formula, space group, theory, avg. NN distance at the Pb site (8 neighbors) [Å]
SnPb₂F₈, "C2/m, no. 12", hybrid DFT (HSE06), 2.629